DFT results

compound & symmetry & case & theory & remark & enthalpy relative to the C2/m structure [meV/atom] \\
\hline
BiP (bismuth phosphide) & P2$_1$/m, #11 & at 0.5 gigapascals & HSE06 & doubtful: it includes the strain energy of another functional's geometry & 40.95 \\